Calculated properties

DFT-PBEsol predicts that MgGa2Se3Te (space group P1) (+1.5% uniaxial strain along [010], other dimensions held) has a calculated min. direct gap of 1.602 eV.

DFT-PBEsol predicts that Ca3PbS4 (space group P4/mmm) (at 2 GPa) has a lowest Γ-point phonon frequency excluding acoustic modes (imaginary reported as negative) of 51.50 cm⁻¹.

DFT-PBEsol predicts that Ta5Pt (space group Cmmm) has a lowest Γ-point phonon frequency excluding acoustic modes (imaginary reported as negative) of 86.30 cm⁻¹.

DFT (LDA) predicts that CsInCl2 (space group R-3m) (remark: doubtful) has a hole conductivity effective mass (directional harmonic mean) of 1.331 m_e.

DFT-PBEsol predicts that BaIr2Sb2 (space group I4/mmm) has a lowest Γ-point phonon frequency excluding acoustic modes (imaginary reported as negative) of 72.84 cm⁻¹.

Stillinger-Weber (force field) gives ordered Hg0.25Zn0.25Cd0.5Te (space group Pmm2) an incompressibility of 45 GPa.

PBEsol+DMFT predicts that HfTiAsP (space group P63mc) has a largest persistent d-electron local moment in the paramagnet of 0.118 μ_B, a maximum equal-time d-shell moment of 1.614 μ_B and an effective mass enhancement of 1.120.

DFT-PBEsol gives TiSe (space group P-6m2) (on the lattice of TiS) (remark: without LO-TO splitting) a highest-frequency Γ mode without LO–TO splitting of 371 cm⁻¹.

MACE-MPA-0 (machine-learned potential) predicts that CaVSb2 (space group R3m) (remark: doubtful: it relaxed to a cell whose proportions differ from the given one's by over 8%) has an isotropic shear modulus μ (Hill approximation) of 16.28 GPa, a Hill Young's modulus EH of 43.81 GPa, an elastic constant C11 of 60.89 GPa, an elastic constant C12 of 34.59 GPa, an elastic constant C13 of 42.48 GPa and an elastic constant C33 of 66.19 GPa.

DFT-PBEsol predicts that Au3AlRh2S6 (space group C2/m) has a static dielectric constant of 13.1.

DFT-r2SCAN gives AgCuZn2 (space group Pmmn) a resistivity ρ at 300 K of 6.4 μΩ cm.

HSEsol predicts that AgAuIn2 (space group Amm2) (on the lattice of AgZnIn2) has a calculated band gap of 0.00 eV.